Simulation summary

r²SCAN predicts that Zn₉C₈H₁₂Cl₁₈ (space group C2, no. 5) has a theoretical bandgap of 2.5 eV.

r²SCAN+rVV10 gives the Rh₃PdIn₄ (321) surface (space group Im-3m, no. 229) an E_surf of 1.5 J/m^2.

r²SCAN+rVV10 predicts that CsZr5N6 (space group P63/mmc) has a modulus of elasticity in shear of 99 GPa and a Young modulus of 251 GPa.

r²SCAN gives Cr₃Se₄ (space group Fd-3m, no. 227) a bulk modulus B_0 of 76 GPa.